Fe2VS4 in Cc | r²SCAN+rVV10 | volume per atom: 17 Å^3/atom
Fe2CoS4 in Pban | r²SCAN | crystallographic density D_x: 3.37 g/cm³ | E_compound − E_competing phases: 73 meV per atom | E_coh per atom: 4.17 eV atom⁻¹
Ba2TiO4 in P21/c, (011) surface | r²SCAN | surface formation energy: 0.7 J/m²
β-VAg3O4 | r²SCAN | ΔE_f: -1.2 eV atom⁻¹
KSb2O3I in R3m | r²SCAN+rVV10 | ΔE_f: -1.5 eV atom⁻¹
LiScS2 in Pmmn | r²SCANh | calculated E_gap: 2.5 eV
LuRuO4 in C2/c | r²SCAN | max. atomic moment: 1.40 μ_B | μ_0M_s: 0.00 T | lowest energy among non-FM spin configurations, referenced to FM: -47 meV per magnetic atom
MnLaGe2 in I-4m2 | r²SCAN | ΔE_f: -0.7 eV atom⁻¹